Within LDA, PtPBr (P3m1) is found to have a DOS near E_F (about ±0.2 eV) of 0.132 states/eV per atom.